Calculated properties

Crystal & Symmetry & Case & Theory & Remark & Calculated energy band gap [eV] \\
\hline
D019 Ti3In & P63/mmc & - & SOGGA11 & - & 0.00 \\
ZnMn2SnO6 & R3 & no spin & LC-ωPBE & doubtful & 7.17 \\
orthorhombic Ru4Al5Ge & Cmmm & - & r²SCAN & - & 0.00 \\
monoclinic NbNO2F6 & C2/m & at 1 GPa & HSE06+D3(BJ) & - & 6.00 \\
Nb6AlGaC2 & Amm2 & - & BEEF-vdW & - & 0.00 \\
1T-VS2 & P-3m1 & - & rev-vdW-DF2 & - & 0.00 \\
cubic LiBa4Bi3O12 & Im-3m & on the lattice of LiBa4Ta3O12 & AM05 & - & 0.98 \\
Bi3InS6 & R3m & at 1.5 GPa & r²SCAN+D3(BJ) & - & 1.05 \\
tetragonal CsNa2AsSe4 & I-42m & - & RS-DDH & - & 2.71 \\
hexagonal Ta2VFe3 & P63/mmc & - & MS-PBEl & doubtful & 0.00 \\
cubic Mg4Hf4Cu3AgAu4 & P-43m & - & optB88-vdW & - & 0.00 \\
tetragonal NbF4 & I4/mmm & +3% biaxial strain in the (001) plane, other dimensions held & HISS & - & 0.00 \\
cubic La3Hg3Sb4 & I-43d & - & WC & - & 0.00 \\
orthorhombic H4CrO2I2 & Pmna & at 2.5 GPa & revM06 & - & 4.81 \\
EuAgTeF & P4/nmm & -3% uniaxial strain along [110] & HSE06 & - & 1.91 \\
hexagonal LiSr2AgP2 & P-6m2 & on the lattice of LiBa2AgP2 & HSE06 & - & 0.90 \\